Calculated properties

With r2SCAN+rVV10, we obtain for CdSn₂Cl₆ [No. 12] an in-plane effective electron mass m*e,∥ of 0.63 m0, a DOS effective mass md* of the conduction band of 0.70 m0, an effective density of states for electrons at T = 300 K of 1.5e+19 cm^-3, an energy separation between the two lowest conduction bands of 0.79 eV, a mh* of 2.5 m0 and an in-plane effective mass of holes of 2.7 m0.

With r2SCAN+rVV10, we obtain for ZrGeF₆ [No. 67] an in-plane effective electron mass m*e,∥ of 5.4 m0, a DOS effective mass md* of the conduction band of 6.9 m0, an effective density of states for electrons at T = 300 K of 4.5e+20 cm^-3, an energy separation between the two lowest conduction bands of 0.15 eV, a mh* of 1.8 m0 and an in-plane effective mass of holes of 2.0 m0.

Calculations on C₇H₇CaNO₆ [No. 15] with r2SCAN+rVV10 yield an in-plane effective electron mass m*e,∥ of 6.5 m0, a DOS effective mass md* of the conduction band of 6.3 m0, an effective density of states for electrons at T = 300 K of 3.9e+20 cm^-3, an energy separation between the two lowest conduction bands of 0.00 eV, a mh* of 6.8 m0 and an in-plane effective mass of holes of 4.6 m0.

Calculations on CuSeCl [No. 64] with r2SCAN+rVV10 yield an in-plane effective electron mass m*e,∥ of 0.39 m0, a DOS effective mass md* of the conduction band of 2.6 m0, an effective density of states for electrons at T = 300 K of 1e+20 cm^-3, a gap to the next-higher conduction band in the same spin channel of 0.00 eV, a mh* of 0.49 m0 and an in-plane effective mass of holes of 0.34 m0.

Calculations on NiSeO2 [C2] with r2SCAN+U+rVV10 yield an in-plane effective electron mass m*e,∥ of 2.3 m0, a DOS effective mass md* of the conduction band of 1.9 m0, an effective density of states for electrons at T = 300 K of 6.5e+19 cm^-3, a gap to the next-higher conduction band in the same spin channel of 0.34 eV, a mh* of 3.2 m0 and an in-plane effective mass of holes of 2.3 m0.

With r2SCAN+rVV10, we obtain for Tl₂GeO₃ [No. 36] an in-plane effective electron mass m*e,∥ of 0.47 m0, a DOS effective mass md* of the conduction band of 0.40 m0, an effective density of states for electrons at T = 300 K of 6.4e+18 cm^-3, an energy separation between the two lowest conduction bands of 0.38 eV, a mh* of 1.6 m0 and an in-plane effective mass of holes of 1.8 m0.

Calculations on Pb₂CdO₂F₂ [No. 12] with r2SCAN+rVV10 yield an in-plane effective electron mass m*e,∥ of 0.51 m0, a DOS effective mass md* of the conduction band of 0.79 m0, an effective density of states for electrons at T = 300 K of 1.8e+19 cm^-3, an energy separation between the two lowest conduction bands of 1.11 eV, a mh* of 3.7 m0 and an in-plane effective mass of holes of 5.8 m0.

Calculations on C₄H₁₀CuN₂O₄ [No. 12] with r2SCAN+rVV10 yield an in-plane effective electron mass m*e,∥ of 23 m0, a DOS effective mass md* of the conduction band of 11 m0, an effective density of states for electrons at T = 300 K of 9.2e+20 cm^-3, a gap to the next-higher conduction band in the same spin channel of 0.00 eV, a mh* of 22 m0 and an in-plane effective mass of holes of 18 m0.

With r2SCAN+rVV10, we obtain for CuCr₂O₇·2H₂O [No. 14] an in-plane effective electron mass m*e,∥ of 14 m0, a DOS effective mass md* of the conduction band of 9.5 m0, an effective density of states for electrons at T = 300 K of 7.3e+20 cm^-3, a gap to the next-higher conduction band in the same spin channel of 0.00 eV, an energy distance to the bottom of the conduction band of opposite spin of 0.50 eV and a mh* of 18 m0.

Calculations on SbOBr [C2/m] with r2SCAN+rVV10 yield an in-plane effective electron mass m*e,∥ of 0.38 m0, a DOS effective mass md* of the conduction band of 0.78 m0, an effective density of states for electrons at T = 300 K of 1.7e+19 cm^-3, an energy separation between the two lowest conduction bands of 1.57 eV, a mh* of 0.68 m0 and an in-plane effective mass of holes of 0.51 m0.

With r2SCAN+rVV10, we obtain for PBr₅ [No. 57] an in-plane effective electron mass m*e,∥ of 3.1 m0, a DOS effective mass md* of the conduction band of 1.5 m0, an effective density of states for electrons at T = 300 K of 4.7e+19 cm^-3, an energy separation between the two lowest conduction bands of 0.00 eV, a mh* of 3.0 m0 and an in-plane effective mass of holes of 3.0 m0.

With r2SCAN+rVV10, we obtain for AgB2AsO6 [C2/c] an in-plane effective electron mass m*e,∥ of 0.65 m0, a DOS effective mass md* of the conduction band of 0.68 m0, an effective density of states for electrons at T = 300 K of 1.4e+19 cm^-3, an energy separation between the two lowest conduction bands of 2.41 eV, a mh* of 10 m0 and an in-plane effective mass of holes of 7.0 m0.